Calculated properties

crystal, symmetry, system, functional, result
(100)-oriented Al5P2Sb3 surface, Imm2, 8.3-Å-thick slab, HSE06, computed bandgap 1.64 eV
In2GaP2Sb, Imm2, -, r2SCAN, hole effective mass mh* harmonically averaged over directions 0.121 mₑ